DFT results

Crystal, Space group, Case, Functional, Remark, Ionization energy [eV], measured
chalcopyrite AgInS₂, -, "(110) surface plane, 6.2-Å-thick slab", DFT-PBEsol, -, 5.8, -
HgGeCl₆, -, freestanding sheet, DFT-r2SCAN, -, 7.8, -
wurtzite BeSe, P63mc, "(11-20) surface, 11.0 Å film", HSE03, -, 6.5, -
MoSeTe, P6₃mc, "freestanding sheet, 2 monolayers", DFT (LDA), doubtful, 5.5, -
GaAlNAs, P3m1, "(112̄0) surface plane, 9.0-Å-thick slab", DFT-r2SCAN, -, 5.0, -
hexagonal CdS, -, "(112̄0) surface plane, 4.1-Å-thick slab", LAK, -, 6.5, CdS (P63mc): ionisation energy 7.21 eV
BaNCSCl, P2₁/m, "(010) surface plane, 6.9-Å-thick slab", DFT-r2SCAN, -, 5.6, -
corundum-type In₂O₃, R3̄c, "(0001) surface plane, 4.8-Å-thick slab", DFT-PBEsol, -, 5.6, In2O3 (Ia-3): ionisation energy 8.15 eV
HfZr₂SnS₈, Cm, "freestanding sheet, 1-layer slab", DFT (LDA), -, 6.6, -
hexagonal InN, -, "(112̄0) surface plane, 3.5-Å-thick slab", DFT-PBEsol, -, 5.5, -
MgSiO3, R3c, "(11-20) surface, 4.9 Å film", DFT-PBEsol, -, 6.2, -
Na3Bi, Fm-3m, "(110) surface, 16.1 Å film", r2SCAN+rVV10, -, 3.4, -
α-cristobalite SiO₂, -, "(001) surface plane, 10.6-Å-thick slab", HSE06@PBE, -, 9.5, SiO2 (amorphous): ionisation energy 9.4 eV
HfS2, -, "Sb substituting for S in a sheet, 4.17% Sb", DFT-HSE06, "doubtful: the k-mesh, or the interpolation on it, may be too coarse", 5.9, -
KSbO2, C2/c, "(001) surface, 9.2 Å film", PBE+D3(BJ), -, 4.4, -
Si2GeSn, R3m, "(11-20) surface, 6.1 Å film, hydrogen-capped", DFT-PBE, -, 4.8, -
4H-PbI₂, -, "freestanding sheet, 1-layer slab", DFT (LDA), -, 6.3, -
ordered Sc₀.₇₅In₀.₂₅N, I4/mmm, "(100) surface plane, 6.8-Å-thick slab", DFT-r2SCAN, -, 4.1, -
WRuO₄, P4̄2₁m, "(001) surface plane, 5.7-Å-thick slab", DFT-PBE, -, 5.1, -
Mg₂Cd₂Se₃Te, P3m1, "(112̄0) surface plane, 8.8-Å-thick slab", DFT-PBE, -, 5.9, -
SnPt2S2Se4, C2, "sheet, 1 layer", r2SCAN+D3(BJ), -, 6.3, -
Ge, Cmcm, "(001) surface plane, H-terminated 19.8 Å slab", DFT-PBEsol, -, 4.2, -
delafossite LaCuO₂, -, "(101̄0) surface plane, 6.7-Å-thick slab", DFT-PBE, -, 4.1, -
Sb₂OTe₂, C2/m, "freestanding sheet, 1-layer slab", PBE+D3, -, 4.2, -
PbSnSSe, R3m, "(112̄0) surface plane, 8.5-Å-thick slab", DFT-PBEsol, -, 4.4, -
Al2AsBi, P3m1, "(11-20) surface, 4.2 Å film", DFT-PBEsol, -, 5.2, -
HfSSe, P3m1, "sheet, 4 layers", revPBE, doubtful, 5.5, -
BiSbSeTe2, R3m, "sheet, 1 layer", HSE06@PBE, doubtful, 5.2, -
B1 NaH, -, "(110) surface plane, 8.5-Å-thick slab", DFT (LDA), -, 3.9, -
AsI₃, P3̄1m, "freestanding sheet, 3 monolayers", PBE+D3(BJ), -, 6.0, -
3C-SiC, F4̄3m, "(110) surface plane, H-terminated 20.1 Å slab", DFT-r2SCAN, -, 5.3, -
ordered As₂Se₀.₅S₂.₅, -, freestanding sheet, revTPSS, -, 5.7, -